DFT results

Formula	Symmetry	Case	Functional	Remark	Result
bulk InSb (F-43m) in which 3.12% of the indium sites are occupied by silicon (impurity density 4.5×10²⁰ cm⁻³)	-	non-SOC calculation, ordered array of charge-neutral dopants, undoped r2SCAN+rVV10 cell parameters	TASK on r2SCAN geometries	not checked against measurements	number of free electrons per dopant atom 1
La2Hf2O7 in non-crystalline form	-	reaction Hf-O + NH3 → Hf-NH2 + H-O of one molecule with one Hf-O bond, at one 1.99 Å bond picked for a low product, with the attacked Hf bonded to 5 O, and the leaving O to 2 Hf and 2 La at angles of 95°, 124° and 127° to the bond	PBE0-D3(BJ) on r2SCAN+rVV10 geometries	a learned potential made the glass; the attacked bond doesn't fully break; a higher saddle may lie on the way	computed gamma-point energy gap of the simulation cell at the TS geometry 6.00 eV
rutile GeO2	P42/mnm	As on Ge's site next to interstitial H, charge +1, spin 1/2, about C1 symmetry, nucleus: O with 2 Ge at 1.87 to 1.92 Å and 1 As at 1.95 Å, 1.95 Å from the atom with the most spin	HSE06	this charge is never the stable one	¹⁷O principal hyperfine coupling constant (smallest in magnitude) -92.3 MHz; intermediate-magnitude principal value of the ¹⁷O hyperfine tensor -92.9 MHz; ¹⁷O HFC principal value Aii (greatest in magnitude) -153 MHz; core-polarisation term of the isotropic ¹⁷O HFCC 15.2 MHz
β-Si3N4(0001) surface with 6.0 OH and 6.0 NH groups per nm²	-	F atom (bonded to B; accepting an H bond from N; one of 2 alike) of intact adsorbed BF3, at a coverage of 0.67/nm²	HSE06 ΔSCF on r2SCAN+rVV10 geometries	not checked against measurements; the surface is metastable, as it has a lower form; a bond of the surface opens	ΔBE(F 1s) vs. F bonded to B in BF3(g) -4.23 eV
amorphous InZnO_x (In/Zn = 1/1)	-	Zn atom (neighbours O at 1.85, 1.93 and 2.02 Å; H at 1.86 Å; nearest metal Zn at 2.84 Å; 1.86 Å from the defect) at an O vacancy holding one H (charge +1; as H on metal; the missing O was bonded to 1 In and 3 Zn; nearest metals In at 1.8 Å, Zn at 2.1 Å, Zn at 2.3 Å, Zn at 3.1 Å and Zn at 3.3 Å)	r²SCAN	not checked against measurements; a learned potential made the glass; includes a lasting rearrangement of the glass; without the cell's charged background, about 0.2 eV higher per unit of positive charge; with the core hole its sign may differ	initial-state Zn 1s core-level binding energy shift relative to the Zn average in the defect-free film 0.59 eV; initial-state ΔBE(Zn 1s) vs. the same atom without the defect 0.54 eV
reaction HfCp2Cl2(g) + SiH3N(CH3)2(g) → HfSi(s) + 2 CpH(g) + CH3NCH2(g) + 2 HCl(g)	-	-	RPBE//rev-vdW-DF2	this method missed its lab check, putting depositions too far uphill	E_elec(products) − E_elec(reactants) 4.15 eV; Gibbs free energy change at 200 °C for gaseous reactants and products each at 1 bar 1.90 eV; Gibbs free energy change at 300 °C for gaseous reactants and products each at 1 bar 1.47 eV; Gibbs free energy change at 400 °C for gaseous reactants and products each at 1 bar 1.04 eV
a Ga dangling bond (backed by three N) with added SH near the interface of HfO2 on GaN(0001)	-	0.7 Å into the GaN from interface 1, the Ga face, (0001), of GaN against HfO2	HSE06	one site in one model; the passivant also bonds to other atoms; its depth differs with its charge	total spin magnetization in charge state +2 0.00 μ_B
amorphous phase of In-Ga-Zn-O with 3:2:1 cation stoichiometry	-	Ga atom (bonded to 5 O; to 4 O without the defect; 2.32 Å from the defect) at an O vacancy with one H 6.8 Å away (charge +1; as H on metal; the missing O was bonded to 2 In, 1 Ga and 1 Zn; the metals nearest to the vacant site are Zn at 1.9 Å, In at 1.9 Å, Ga at 2.3 Å, In at 2.5 Å and In at 3.4 Å)	HSE06 on r2SCAN geometries	such values missed their lab check; a learned potential made the glass; includes a lasting rearrangement of the glass	quadrupole interaction constant C_Q of the ⁷¹Ga nucleus -25.0 MHz
C on N's site with added H near the interface of Al2O3 on GaN(0001)	-	in the GaN, 4.1 Å away from interface 1 with Al2O3, gallium face (0001)	r²SCAN	one site in one model; not checked against measurements	passivation energy ΔE_pass w.r.t. molecular H2 at EF − E_VBM = Eg/2 in GaN (< 0 if exothermic) -0.06 eV
amorphous Ga-Zn oxide (Ga:Zn = 1:1)	-	Ga atom (neighbours O at 1.79, 1.84, 1.85 and 1.90 Å; nearest metal Ga at 3.08 Å; 2.46 Å from the defect) at interstitial H (charge +1; as a hydroxyl; nearest metals Ga at 2.4 Å, Ga at 2.5 Å, Zn at 2.8 Å, Zn at 2.8 Å and Ga at 3.0 Å)	HSE06 on r2SCAN geometries	such values missed their lab check; a learned potential made the glass; the sign means little, as η is near 1	quadrupole interaction constant C_Q of the ⁷¹Ga nucleus -16.9 MHz; quadrupole asymmetry parameter η 0.92
simulation model 2 of a non-crystalline SiO2 layer over non-crystalline InGaZnO4	-	Zn atom (bonded to 4 O at 1.89 to 2.08 Å and 1 F at 2.18 Å; bonded to the added F; 6.6 Å into the amorphous InGaZnO4 from the interface) at Sn on Ga's site with added F (charge 0; 5.0 Å into the amorphous InGaZnO4 from the interface) in a stack	r2SCAN ΔSCF on HSE06 geometries	atoms' shifts narrowly missed their lab check; one small model of the interface	Zn 2p CLS vs. mean BE inside defect-free a-InGaZnO4 -0.20 eV
amorphous InGaO_x (In/Ga = 1/2)	-	O atom (neighbours Ga at 1.86 Å (which has 4 O), Ga at 1.86 Å (4 O), In at 2.19 Å (5 O); 3.72 Å from the defect) at an O vacancy (charge 0; the missing O was bonded to 1 In and 2 Ga; nearest metals Ga at 1.6 Å, In at 1.7 Å, Ga at 1.9 Å, Ga at 3.0 Å and Ga at 3.4 Å), 1 eV smearing, energy calibration from the experimental ZnO peak position	LAK with a full core hole on r2SCAN geometries	such values missed their lab check; a learned potential made the glass	O K-edge absorption onset at a cross section of 0.25 Mb 532.27 eV; O K-edge absorption centroid position in the 528–548 eV window 538.73 eV; O K-edge NEXAFS peak position (1st of 4) 533.6 eV; E_peak (O K-edge XAS, 2nd of 4 peaks) 537.6 eV; O K-edge absorption peak energy (3rd of 4 peaks) 541.7 eV; O K-edge XAS peak position (4th of 4 peaks) 545.8 eV
surface reaction MoBr4_ad → MoBr3_ad + Br_ad on Si-terminated MoSi2(112) (tetragonal phase) in the presence of 8.1 coadsorbed Cl per nm²	-	lateral cell area: 1.24 nm²	RPBE//rev-vdW-DF2	the surface itself rearranges; the layer has a lower arrangement that the search missed; the saddle has no imaginary mode on a rigid slab; the layer rearranges into a higher form than its reference, and a lower one may exist; may include a further rebuilding of the surface; the reactant is unbound in this method, so this means little	forward barrier Ea,fwd, referenced to the adsorbed reactant 2.99 eV
silylated SiO2 (α-cristobalite, (101) face) with 2.4 –OSi(CH₃)₃ and 2.4 residual OH per nm²	-	C atom (in a molecule with no bond to the surface; bonded to H, 2 C and Hf; one of 8 alike) of intact adsorbed Hf(MeCp)2Me(OMe), at a coverage of 0.61/nm²	PBEsol ΔSCF on r2SCAN+rVV10 geometries	its lab check passed, but had no case like this; one of several forms of this termination	C 1s core-level binding energy (CLBE, from the surface's pre-adsorption vacuum level, aligned to one measured peak) 289.05 eV
orthorhombic-phase (100) Hf0.5Zr0.5O2 on top of a-SiO2	-	O atom (bonded to 1 O at 1.46 Å, 2 Hf at 2.10 to 2.29 Å and 1 Zr at 2.21 Å; 2.5 Å from the defect's centre; 2.1 Å into the orthorhombic Hf0.5Zr0.5O2 from the interface) at an O vacancy with added 2 F (charge +2; 0.3 Å into the orthorhombic Hf0.5Zr0.5O2 from the interface) in a stack	HSE06	one small model of the interface; the alloy is an ordered stand-in; the defect has rebonded away from its first site	net charge on O from ground-state IAO population analysis -0.41 e
SiH4* + Br* → SiH3* + HBr* at the Si-terminated (110) facet of Mo3Si with 7.4 Br per nm² already preadsorbed	-	lateral cell area: 1.35 nm²	rev-vdW-DF2	this method missed its lab check on clean surfaces' barriers; the barrier may be too high, as the path starts above the reactants' lowest state; the layer rearranges into a higher form than its reference, and a lower one may exist; only an estimate, as no saddle converged; it binds differently on the clean surface	ETS(covered) − ETS(clean), both relative to the gas phase 4.12 eV
(-111) face of bare monoclinic ZrO2	-	ordered monolayer of the phosphonic acid C11H26NO3P (R-PO(OH)2 → RPO3H* + H*, R = 11-aminoundecyl, H* on a surface anion)	rev-vdW-DF2	this kind of calculation missed its lab check; at one density or more, a proton has passed between the heads, so the equation gives their average form; at one density or more, protons moved, so the layer isn't quite the equation's product	optimal packing density in terms of energy per molecule, comparing 2.25 and 4.51 2.25 molecules/nm²
InGaZnO4 (R3m) with Hf on 4% of the Zn sites (4.9×10²⁰ cm⁻³)	-	crystal with Ga and Zn in separate layers, periodic array of neutral dopants, at the undoped r2SCAN lattice, no spin-orbit coupling	TASK on r2SCAN geometries	not checked against measurements	M_rms·V_cell for dopant scattering of electrons (q = 0.50 Å⁻¹, states 0.80 eV from Ec) 77 eV Å³
reaction of HF with Si(OH)F2–GeH3 (model compound for SiGe) that cleaves the Si–Ge linkage in aqueous solution	-	1 M etchant, 3 more waters treated explicitly, associative channel	LC-ωPBE-D3(BJ)/SMD//B3LYP-D4	this method missed its lab check; ωB97M-V's barriers for Ge and SiGe are far above those from measured etch rates	Gibbs free energy barrier at 25 °C (largest rise from the reactants or any preceding minimum) 95.3 kJ/mol; log10(k_Eyring/s⁻¹) per bond at 25 °C with 1 mol/L etchant -3.9
cubic ordered Mg0.25Zn0.75Se	P-43m, cubic	Ga atom occupying a Mg lattice site (GaMg), chemically ordered alloy	r²SCAN	this charge state isn't settled	shortest Ga–Se bond length, q = 0 2.61 Å; distance of the Ga atom from the lattice site, charge 0 0.01 Å
HF + SiH2(OH)(SiH3) → SiHF(OH)(SiH3) + H2 (in water)	-	purely implicit solvation in pure water, undissociated molecules at 1 M	r2SCAN-D4/SMD//B3LYP-D4	checked against only a few measurements; the continuum hydrates HF too weakly	free-energy change ΔG from reactants to products at 25 °C -119.8 kJ/mol
wurtzite GaN	-	vacancy–Cd complex (VN–CdGa), global-minimum configuration found for each charge state	HSE06	not checked against measurements	defect relaxation volume for q = 0 3.0 Å³; rate of change of formation energy with (001) in-plane biaxial tensile strain at charge 0 -38 meV/%; strain derivative of the defect formation energy for uniaxial stress along [100] (tensile strain positive), charge state 0, minimum over defect orientations -32 meV/%; dE_f/dε for uniaxial stress ∥ [100] (ε > 0 in tension, q = 0, max. over orientations) -3 meV/%
wurtzite ZnO with Na on 25% of the cation sites and B on 25% of the cation sites	-	stress-free, one quasi-random Zn24Na12B12O48 cell	LDA	not checked against measurements	low-frequency dielectric constant for E ⊥ c, clamped cell 9.19; static dielectric tensor component ε33 at fixed strain 8.25
clean MgO(100)	-	ordered monolayer of the carboxylic acid C13H26O2 (R-COOH → RCOO* + H*, R = dodecyl, H* on a surface anion), packing density 3.25 molecules/nm², 2 per supercell	r2SCAN+rVV10 on rev-vdW-DF2 geometries	not checked against measurements	energy of reaction per attached molecule starting from the unfunctionalised substrate and the gas (negative if downhill) -2.50 eV